First-principles data

Calculations on a neutral Se vacancy (site 1 of 2) in In2SeS [P63mc] (48-atom cell) with r²SCAN+D3(BJ) yield an average outward movement of the atoms coordinating the defect site of -0.366 Å and a maximum change in position of a host atom of 0.369 Å.
With DFT-LDA, we obtain for the point defect Os_Fe in ScFeAl5 [P4/mmm, no. 123] (1 of 4 replaced) (remark: doubtful: it includes the strain energy of another functional's geometry) a substitution energy E_sub of -0.06 eV.
Calculations on the (10-10) surface of Sc3Pt2Ga3 [P-62m] (12.2 Å film) with HSE12 yield a calculated band gap of 0.00 eV.
Calculations on a (100)-oriented Pt5Al surface [C2/m, no. 12] (5.7 Å thick layer) with r²SCAN yield an E_vac − E_F of 5.36 eV.
Calculations on the point defect Zn_In (site 1 of 2) in In2AlAs3 [P6_3mc, no. 186] (1 of 16 replaced) with r²SCAN yield a cell parameter a of 4.180 Å, a c of 20.79 Å, a doped-site bond distance d_avg, averaged over the 4 nearest neighbours of 2.469 Å and a lattice volume change on a per-atom basis of -1.153 %.
Calculations on the point defect In_Au (6-fold site) in Ni3Au3Te8 [R-3m, no. 166] (1 of 6 replaced) with r²SCAN yield a DOS near E_F (about ±0.4 eV) of 0.576 states/eV per atom.
With BLYP, we obtain for In6NP4As [R3] a calculated band gap of 0.00 eV.
Calculations on Lu2TiO5 [Cmcm, no. 63] with vdW-DF (remark: doubtful: it includes the strain energy of another functional's geometry) yield an enthalpy of formation of -3.53 eV atom⁻¹.
Calculations on the point defect Zr_Ta (site 2 of 2) in SrTa4O11 [P6_322, no. 182] (1 of 8 replaced) with GGA-PBEsol (remark: doubtful) yield a substitution energy E_sub of 1.23 eV.
With HSE, we obtain for a (100)-oriented Ir3Zn7 surface [C2/m, no. 12] (13.3 Å thick layer) a calculated band gap of 0.00 eV.
Calculations on the point defect Ge_Nb in Nb2O5 [P-1, no. 2] (1 of 8 replaced) with GGA-PBEsol (remark: doubtful: it relaxed to a cell whose proportions differ from the given one's by over 8%) yield a net spin magnetisation per cell of 1 μ_B and a maximum atom-resolved spin moment of 0.584 μ_B.
With DFT-LDA, we obtain for the point defect Cl_Te (site 2 of 2) in Ga8Te2Se5S [P1, no. 1] (1 of 4 replaced) a calculated HOMO-LUMO gap of 0.000 eV.
With PET-OMAD-S (machine-learned potential), we obtain for Pd2AgCuIn [R3m] a stiffness matrix element C44 of 43.11 GPa, a Poisson's ratio (Voigt–Reuss–Hill average) of 0.365, a longitudinal sound velocity v_l (polycrystalline) of 4.166 km s⁻¹, a polycrystalline transverse sound velocity of 1.921 km s⁻¹ and a Θ_D (elastic) of 257.1 K.
Calculations on a sheet of MnIrCl6 [C2] (2 layers) with HLE17 yield an E_vac − E_F of 8.52 eV.
With r²SCAN, we obtain for HfWO4 [I4_1md, no. 109] a volume per atom of 11.9 Å³/atom.
Calculations on the point defect Ag_In in D019 Ni3In (1 of 6 replaced) with r²SCAN yield a cell parameter a of 5.277 Å, a c of 4.180 Å, a doped-site bond distance d_avg, averaged over the 12 nearest neighbours of 2.629 Å and a lattice volume change on a per-atom basis of -0.476 %.
Calculations on Rb3TlTa2S2Br10 [Pmm2, no. 25] with PET-MAD-S 1.6 (machine-learned potential) (remark: doubtful: the cell and its end members may not have kept one structure) yield an enthalpy of mixing ΔH_mix from the I4mm end members Tl2TaSBr5 and Rb2TaSBr5 of -2.103 meV atom⁻¹.
With r²SCAN, we obtain for the neutral point defect Ru_Sc (4-fold site) in Sc4RuZn [P4/mmm, no. 123] (cell size N_atoms = 24) (remark: doubtful: the moment doesn't fit the electron count, so bands are partly filled on this k-mesh) a net spin magnetisation per cell of 1.77 μ_B and a maximum atom-resolved spin moment of 0.747 μ_B.
With r²SCAN, we obtain for a (110)-oriented In2SnSe surface [I-42d, no. 122] (4.5 Å thick layer) an ionization energy of 4.99 eV.
Calculations on a (100) slab of Sr2Pd2Ga (thickness t ≈ 10 Å (ordered-cell indices), Eu substitution at the outermost Sr sites) with GGA-PBEsol yield a magnetic moment per atom of 1.40 μ_B/atom.
With HSE, we obtain for a (001)-oriented Ni4Cu4Zn surface [I4/mmm, no. 139] (3.6 Å thick layer) (remark: doubtful) an E_vac − E_F of 4.82 eV.
With r²SCAN, we obtain for a (0001)-oriented Ba6Sr8Ni surface [R-3, no. 148] (13.9 Å thick layer) a surface energy σ of 0.32 J m⁻².
Calculations on a neutral Cu-on-Ti antisite in TiAgCuAl [P4mm] (32-atom cell) with GGA-PBEsol yield a DOS near E_F (about ±0.4 eV) of 0.590 states/eV per atom.
Calculations on a (100)-oriented HgP2 surface [Pna2_1, no. 33] (4.9 Å thick layer) with HSE yield an EA of 3.32 eV.